Within PBE0, Pb4 S2 Te3 Zn1 (space group R3m, #160) is found to have a computed minimum direct band gap of 2.462 eV.